tetragonal Sc4BiTe2Se (space group I4/mmm, tetragonal) by MS0 => DOS near EF (about ±0.4 eV) 0.594 states/eV per atom
L12 Pt3Sn, germanium-on-platinum substitution, substitution level 1/24 by GGA-PBEsol => DOS near EF (about ±0.4 eV) 0.416 states/eV per atom
monoclinic Sc8As4S3 (space group C2/m, monoclinic), indium-on-scandium substitution (next to 3 As and 2 S), x_In = 12.5% by GGA-PBEsol => DOS near EF (about ±0.4 eV) 0.375 states/eV per atom
orthorhombic ZrNbMo (space group Imma, orthorhombic) by vdW-DF2 => DOS near EF (about ±0.4 eV) 1.077 states/eV per atom
orthorhombic NiAu4Cu3 (space group Pmmm, orthorhombic), neutral vacant nickel site, 32 atoms per supercell by vdW-DF3-opt2 => DOS near EF (about ±0.4 eV) 0.430 states/eV per atom
monoclinic Cu3AsS3Se (space group Cm, monoclinic), cadmium-on-copper substitution (site 1 of 2), substitution level 1/12 by rev-vdW-DF2 => DOS near EF (about ±0.4 eV) 0.296 states/eV per atom
Mn3NiP4 (space group Pm) by SG4 => DOS near EF (about ±0.4 eV) 0.526 states/eV per atom
La6GeTe5 (space group C2/m), Se substituting for Te (site 3 of 3), 1 in 15 by GGA-PBEsol => DOS near EF (about ±0.4 eV) 0.564 states/eV per atom
rhombohedral Zr3O (space group R-3c, rhombohedral) by optB88-vdW => DOS near EF (about ±0.4 eV) 0.638 states/eV per atom
moncheite (PtTe2), tin-on-tellurium substitution, x_Sn = 8.33% by SOGGA => DOS near EF (about ±0.4 eV) 0.346 states/eV per atom
BaIr4Ge6 (space group I-42m), neutral Ge vacancy (site 2 of 2), 33-atom cell by HSE => DOS near EF (about ±0.4 eV) 0.197 states/eV per atom
cubic Fe2AlSi (space group Pm-3m, cubic), neutral vacant iron site, 32 atoms per supercell by r²SCAN => DOS near EF (about ±0.4 eV) 0.382 states/eV per atom, DOS spin polarization near EF -36.12 %, M_tot per cell 4.442 μB, largest on-site spin moment 2.299 μB
tetragonal HfPd5Al (space group P4/mmm, tetragonal) by GGA-PBEsol => DOS near EF (about ±0.4 eV) 0.218 states/eV per atom, G_VRH 74.00 GPa, E_Hill 194.5 GPa, elastic constant C11 252.4 GPa, elastic constant C12 137.5 GPa, elastic constant C13 136.9 GPa
TiTa2C2 (space group C2/c), O substituting for C, 1 in 12 by HSE => DOS near EF (about ±0.4 eV) 0.382 states/eV per atom
Ti8GaC4 (space group I4/m), Zr substituting for Ti (site 2 of 2), 12.5% Zr by r²SCAN => DOS near EF (about ±0.4 eV) 0.553 states/eV per atom
NbPd5Al (space group P4/mmm), neutral Al vacancy, 28-atom cell by SG4 => DOS near EF (about ±0.4 eV) 0.265 states/eV per atom
rhombohedral Sc4Ir2Au (space group R-3m, rhombohedral), cadmium-on-gold substitution, substitution level 1/4 by r²SCAN => DOS near EF (about ±0.4 eV) 0.555 states/eV per atom
rhombohedral Mg2Pd3Sn2 (space group R3m, rhombohedral), cadmium-on-palladium substitution (site 2 of 3), substitution level 1/12 by GGA-PBEsol => DOS near EF (about ±0.4 eV) 0.374 states/eV per atom
tetragonal CdSnS2 (space group P4/mmm, tetragonal), neutral cadmium interstitial, 32 atoms per supercell by HSE => DOS near EF (about ±0.4 eV) 0.174 states/eV per atom
tetragonal Sr2Au3AgGa4 (space group P-4m2, tetragonal), neutral vacant strontium site, 30 atoms per supercell by r²SCAN => DOS near EF (about ±0.4 eV) 0.424 states/eV per atom
tetragonal Ti2ZnSb3 (space group P-4m2, tetragonal) by SOGGA => DOS near EF (about ±0.4 eV) 0.661 states/eV per atom
hexagonal Ti4C3S (space group P63/mmc, hexagonal) by vdW-DF3-opt2 => DOS near EF (about ±0.4 eV) 0.279 states/eV per atom
D019 TiAl3 by GGA-PBEsol => DOS near EF (about ±0.4 eV) 0.574 states/eV per atom
orthorhombic TaTi3C4 (space group Cmmm, orthorhombic), neutral carbon interstitial, 32 atoms per supercell by HSE => DOS near EF (about ±0.4 eV) 0.181 states/eV per atom